harmonic transition-state theory on optB88-vdW//rev-vdW-DF2 gives the reaction Al(CH3CH(CH2)CH3)3Br* + TiBr3* → Al(CH3CH(CH2)CH3)2Br* + Ti(CH3CH(CH2)CH3)Br3* on Al-terminated γ-TiAl(110) (remark: the same calculation in rev-vdW-DF2 missed its lab check on barriers) a log10 of the forward rate coefficient in s⁻¹ per surface site at 200 °C, for unit coverages of the reactants of 4.2, a log10 of the forward rate coefficient in s⁻¹ per surface site at 300 °C, for unit coverages of the reactants of 5.6, a log10 of the forward rate coefficient in s⁻¹ per surface site at 400 °C, for unit coverages of the reactants of 6.5 and a log10 of the reverse rate coefficient in s⁻¹ per surface site at 300 °C, for unit coverages of the reacting species of 3.8.

harmonic transition-state theory on RPBE//rev-vdW-DF2 gives the splitting of CCHCHCHC* into CHCHC* and CHC* on the Mo3Si(110) surface with silicon as the outermost layer a log10 k_f(200 °C) in s⁻¹ of -1.9, a log10 k_f(300 °C) in s⁻¹ of 0.6, a log10 k_f(400 °C) in s⁻¹ of 2.4 and a log10 of the reverse rate coefficient in s⁻¹ per surface site at 300 °C, for unit coverages of the reacting species of 2.6.

harmonic transition-state theory on r²SCAN+rVV10//rev-vdW-DF2 predicts that cyclo[C(CH(CH3)2)CH(O)CHC(CH2)CHCH]* → cyclo[C(C(CH3)2)CH(O)CHC(CH2)CHCH]* + H* on Ru(0001) (remark: the same calculation in rev-vdW-DF2 missed its lab check on barriers) has a log10 k_f(200 °C) in s⁻¹ of 6.1, a log10 k_f(300 °C) in s⁻¹ of 7.3, a log10 k_f(400 °C) in s⁻¹ of 8.2 and a log10 of the reverse rate coefficient in s⁻¹ per surface site at 300 °C, for unit coverages of the reacting species of 5.8.

harmonic transition-state theory on r²SCAN+rVV10//rev-vdW-DF2 predicts that dissociation of adsorbed N2 into 2 N adatoms on the Al-terminated Al3Ti(110) surface (remark: the same calculation in rev-vdW-DF2 missed its lab check on barriers) has a log10 k_f(200 °C) in s⁻¹ of 10.1, a log10 k_f(300 °C) in s⁻¹ of 10.7, a log10 k_f(400 °C) in s⁻¹ of 11.1, a log10 of the reverse rate coefficient in s⁻¹ per surface site at 300 °C, for unit coverages of the reacting species of -7.6 and a log10 of the reaction probability per gas-surface collision at 300 °C of -0.5.

harmonic transition-state theory on RPBE//rev-vdW-DF2 gives the surface reaction Al(CH3)2Cl2* + Rh(PF3)2* ⟶ Rh(CH3)(PF3)2* + Al(CH3)Cl2* on the Al/Rh-terminated RhAl(110) slab a log10 of the forward rate coefficient in s⁻¹ per surface site at 200 °C, for unit coverages of the reactants of -4.5, a log10 of the forward rate coefficient in s⁻¹ per surface site at 300 °C, for unit coverages of the reactants of -1.6, a log10 of the forward rate coefficient in s⁻¹ per surface site at 400 °C, for unit coverages of the reactants of 0.5 and a log10 of the reverse rate coefficient in s⁻¹ per surface site at 300 °C, for unit coverages of the reacting species of 1.9.

harmonic transition-state theory on r²SCAN+rVV10//rev-vdW-DF2 gives the decomposition of surface-bound SiHCl2 to surface-bound SiCl2 and hydrogen adatom on Ir(111) (remark: the same calculation in rev-vdW-DF2 missed its lab check on barriers; the saddle is mainly another motion than the bond's breaking) a log10 k_f(200 °C) in s⁻¹ of 11.3, a log10 k_f(300 °C) in s⁻¹ of 11.5, a log10 k_f(400 °C) in s⁻¹ of 11.6 and a log10 of the reverse rate coefficient in s⁻¹ per surface site at 300 °C, for unit coverages of the reacting species of 2.1.

harmonic transition-state theory on rev-vdW-DF2 gives CH3NH2* → CH3NH* + H* on the Al-terminated RuAl(100) surface (remark: this method missed its lab check on barriers; the program warned about an electronic state) a log10 k_f(200 °C) in s⁻¹ of 4.5, a log10 k_f(300 °C) in s⁻¹ of 5.9 and a log10 k_f(400 °C) in s⁻¹ of 7.0.

harmonic transition-state theory on optB88-vdW//rev-vdW-DF2 gives the reaction Mo(NH2)(HF)F* → Mo(NH2)F* + HF* on Mo/N-terminated β-Mo2N(001) (remark: the same calculation in rev-vdW-DF2 missed its lab check on barriers) a log10 k_f(200 °C) in s⁻¹ of 12.0, a log10 k_f(300 °C) in s⁻¹ of 12.1, a log10 k_f(400 °C) in s⁻¹ of 12.3 and a log10 of the reverse rate coefficient in s⁻¹ per surface site at 300 °C, for unit coverages of the reacting species of 12.0.

harmonic transition-state theory on rev-vdW-DF2 predicts that the elementary step SiHCl2* + * → SiCl2* + H* on C54-TiSi2(111) with Si termination (remark: this method missed its lab check on barriers) has a log10 k_f(200 °C) in s⁻¹ of 10.2, a log10 k_f(300 °C) in s⁻¹ of 10.8, a log10 k_f(400 °C) in s⁻¹ of 11.1 and a log10 of the reverse rate coefficient in s⁻¹ per surface site at 300 °C, for unit coverages of the reacting species of 9.5.

harmonic transition-state theory on optB88-vdW//rev-vdW-DF2 gives Al(N(CH3)2)(Cp)* → Al(Cp)* + N(CH3)2* on Al/Sc-terminated Al3Sc(111) (remark: the same calculation in rev-vdW-DF2 missed its lab check on barriers) a log10 k_f(200 °C) in s⁻¹ of 6.3, a log10 k_f(300 °C) in s⁻¹ of 7.6, a log10 k_f(400 °C) in s⁻¹ of 8.6 and a log10 of the reverse rate coefficient in s⁻¹ per surface site at 300 °C, for unit coverages of the reacting species of 9.6.

harmonic transition-state theory on optB88-vdW//rev-vdW-DF2 gives the surface reaction SiH3SiH2SiH2(ad) → SiH2SiH2(ad) + SiH3(ad) on Si-terminated MoSi2(10-11) (hexagonal phase) (remark: the same calculation in rev-vdW-DF2 missed its lab check on barriers; a bond is so stretched that an adsorbate may be little more than its pieces; only an estimate, as no saddle converged; further bonds break past the saddle) a log10 k_f(200 °C) in s⁻¹ of 3.9, a log10 k_f(300 °C) in s⁻¹ of 5.4 and a log10 k_f(400 °C) in s⁻¹ of 6.5.

harmonic transition-state theory on RPBE//rev-vdW-DF2 predicts that the conversion of adsorbed CCHCHC and adsorbed oxygen into adsorbed CCHCC and adsorbed OH on Mo(110) has a log10 of the forward rate coefficient in s⁻¹ per surface site at 200 °C, for unit coverages of the reactants of -10.6, a log10 of the forward rate coefficient in s⁻¹ per surface site at 300 °C, for unit coverages of the reactants of -6.4, a log10 of the forward rate coefficient in s⁻¹ per surface site at 400 °C, for unit coverages of the reactants of -3.5 and a log10 of the reverse rate coefficient in s⁻¹ per surface site at 300 °C, for unit coverages of the reacting species of 3.5.

harmonic transition-state theory on optB88-vdW//rev-vdW-DF2 gives dissociation of adsorbed B2 into 2 B adatoms on the Si-terminated TaSi2(10-12) surface (remark: the same calculation in rev-vdW-DF2 missed its lab check on barriers; the surface itself rearranges; a lower path, on which other bonds change too, may exist) a log10 k_f(200 °C) in s⁻¹ of 3.2, a log10 k_f(300 °C) in s⁻¹ of 4.9, a log10 k_f(400 °C) in s⁻¹ of 6.1 and a log10 of the reverse rate coefficient in s⁻¹ per surface site at 300 °C, for unit coverages of the reacting species of 2.0.

harmonic transition-state theory on rev-vdW-DF2 predicts that the reaction CH3NH* → CH3N* + H* on Si/Ti-terminated Ti5Si3(0001) (remark: this method missed its lab check on barriers; the program warned about an electronic state) has a log10 k_f(200 °C) in s⁻¹ of 10.8, a log10 k_f(300 °C) in s⁻¹ of 11.2, a log10 k_f(400 °C) in s⁻¹ of 11.5 and a log10 of the reverse rate coefficient in s⁻¹ per surface site at 300 °C, for unit coverages of the reacting species of -6.1.

harmonic transition-state theory on RPBE//rev-vdW-DF2 gives the fragmentation of surface-bound AlH(CH3)2 into AlH(CH3) and CH3 adsorbates on Al-terminated θ-CuAl2(001) after preadsorption of 6.8 × 10¹⁴ CH3/cm² (A = 1.46 nm²) (remark: the surface itself rearranges; the layer rearranges into a higher form than its reference, and a lower one may exist; the saddle has no imaginary mode on a rigid slab; the reactant is unbound in this method, so this means little) a log10 k_f(200 °C) in s⁻¹ of 5.9, a log10 k_f(300 °C) in s⁻¹ of 7.0 and a log10 k_f(400 °C) in s⁻¹ of 7.9.

harmonic transition-state theory on RPBE//rev-vdW-DF2 predicts that the reaction CH3CHC* → CH2CHC* + H* on Rh(111) has a log10 k_f(200 °C) in s⁻¹ of 4.2, a log10 k_f(300 °C) in s⁻¹ of 5.6, a log10 k_f(400 °C) in s⁻¹ of 6.7 and a log10 of the reverse rate coefficient in s⁻¹ per surface site at 300 °C, for unit coverages of the reacting species of 7.7.

harmonic transition-state theory on r²SCAN+rVV10//rev-vdW-DF2 predicts that CH3CHCH* → CH3CCH* + H* on N/Ti-terminated TiN(100) (remark: the same calculation in rev-vdW-DF2 missed its lab check on barriers) has a log10 k_f(200 °C) in s⁻¹ of -3.9, a log10 k_f(300 °C) in s⁻¹ of -1.1, a log10 k_f(400 °C) in s⁻¹ of 1.0 and a log10 of the reverse rate coefficient in s⁻¹ per surface site at 300 °C, for unit coverages of the reacting species of 10.3.

harmonic transition-state theory on RPBE//rev-vdW-DF2 predicts that the reaction CH3N(CH3)CH2CHN(CH3)CH3* → CH3N(CH3)CH2CN(CH3)CH3* + H* on Co(0001) has a log10 k_f(200 °C) in s⁻¹ of 8.2, a log10 k_f(300 °C) in s⁻¹ of 9.0, a log10 k_f(400 °C) in s⁻¹ of 9.7 and a log10 of the reverse rate coefficient in s⁻¹ per surface site at 300 °C, for unit coverages of the reacting species of 7.1.

harmonic transition-state theory on rev-vdW-DF2 gives the reaction SiF3I* → SiF2I* + F* on Si-terminated PtSi(011) (axes b < a < c) (remark: this method missed its lab check on barriers; further bonds break past the saddle) a log10 k_f(200 °C) in s⁻¹ of 5.0, a log10 k_f(300 °C) in s⁻¹ of 6.4, a log10 k_f(400 °C) in s⁻¹ of 7.3, a log10 of the reverse rate coefficient in s⁻¹ per surface site at 300 °C, for unit coverages of the reacting species of -3.8 and a log10 of the reaction probability per gas-surface collision at 300 °C of -7.3.

harmonic transition-state theory on optB88-vdW//rev-vdW-DF2 gives the conversion of adsorbed CHCHC(CHC)CHC and adsorbed oxygen into adsorbed CCHC(CHC)CHC and adsorbed OH on Ni(111) (remark: the same calculation in rev-vdW-DF2 missed its lab check on barriers) a log10 of the forward rate coefficient in s⁻¹ per surface site at 200 °C, for unit coverages of the reactants of 0.0, a log10 of the forward rate coefficient in s⁻¹ per surface site at 300 °C, for unit coverages of the reactants of 2.4, a log10 of the forward rate coefficient in s⁻¹ per surface site at 400 °C, for unit coverages of the reactants of 4.0 and a log10 of the reverse rate coefficient in s⁻¹ per surface site at 300 °C, for unit coverages of the reacting species of 3.9.

harmonic transition-state theory on RPBE//rev-vdW-DF2 gives the reaction Rh(Me-amd)(CO)2* → Rh(Me-amd)(CO)* + CO* on Si-terminated MnP-type RhSi(011) (axes b < a < c) (Me-amd: N,N'-dimethylacetamidinate) (remark: the saddle has no imaginary mode on a rigid slab) a log10 k_f(200 °C) in s⁻¹ of 4.8, a log10 k_f(300 °C) in s⁻¹ of 6.2, a log10 k_f(400 °C) in s⁻¹ of 7.2, a log10 of the reverse rate coefficient in s⁻¹ per surface site at 300 °C, for unit coverages of the reacting species of 4.9 and a log10 of the reaction probability per gas-surface collision at 300 °C of -0.4.

harmonic transition-state theory on RPBE//rev-vdW-DF2 gives AlH(CH3)2F* → AlH(CH3)2* + F* on the Al-terminated Al3Ta(110) surface a log10 k_f(200 °C) in s⁻¹ of 4.2, a log10 k_f(300 °C) in s⁻¹ of 5.7, a log10 k_f(400 °C) in s⁻¹ of 6.7 and a log10 of the reverse rate coefficient in s⁻¹ per surface site at 300 °C, for unit coverages of the reacting species of 10.3.

harmonic transition-state theory on r²SCAN+rVV10//rev-vdW-DF2 predicts that SiH2N(C(CH3)(NCH(CH3)2))(CH(CH3)2)* → SiHN(C(CH3)(NCH(CH3)2))(CH(CH3)2)* + H* on the Co/Si-terminated CoSi(100) surface (remark: the same calculation in rev-vdW-DF2 missed its lab check on barriers; the slab's lower magnetic state isn't used) has a log10 k_f(200 °C) in s⁻¹ of 11.9, a log10 k_f(300 °C) in s⁻¹ of 12.1, a log10 k_f(400 °C) in s⁻¹ of 12.2 and a log10 of the reverse rate coefficient in s⁻¹ per surface site at 300 °C, for unit coverages of the reacting species of 12.5.

harmonic transition-state theory on r²SCAN+rVV10//rev-vdW-DF2 gives the reaction Ru(Me-amd)2(CO)* → Ru(Me-amd)2* + CO* on Ru/Si-terminated CsCl-type RuSi(110) (Me-amd: N,N'-dimethylacetamidinate) (remark: the same calculation in rev-vdW-DF2 missed its lab check on barriers) a log10 k_f(200 °C) in s⁻¹ of -0.3, a log10 k_f(300 °C) in s⁻¹ of 2.1, a log10 k_f(400 °C) in s⁻¹ of 3.8 and a log10 of the reverse rate coefficient in s⁻¹ per surface site at 300 °C, for unit coverages of the reacting species of -1.7.